{"compound": "indium gallium zinc oxide (InGaZnO4)", "space_group": "P2/m, #10", "system": "Os(Ga) center, Ga and Zn ordered in rows, charge +3, spin 1, about Cs symmetry, nucleus: Ga with 4 O at 1.83 to 1.93 Å, 3.28 Å from the atom with the most spin", "method": "DFT-HSE06", "remark": "the isotropic part lacks core polarization", "⁶⁹Ga isotropic hyperfine coupling [MHz]": 14.8, "dipolar hyperfine coupling T(⁶⁹Ga) (A∥ = A_iso + 2T) [MHz]": 1.59}
{"compound": "wurtzite gallium mononitride", "space_group": "P63mc, #186", "system": "Vac(N) center, charge +2, spin 1/2, about C3v symmetry, nucleus: Ga with 3 N at 1.89 to 1.90 Å, with the most spin, mean of 3 alike", "method": "r2SCAN on HSE06 geometries", "remark": "this charge is never the stable one; the isotropic part lacks core polarization; in a test radical the isotropic part was over 25% off the all-electron value", "⁶⁹Ga isotropic hyperfine coupling [MHz]": 79.6, "dipolar hyperfine coupling T(⁶⁹Ga) (A∥ = A_iso + 2T) [MHz]": 27.8}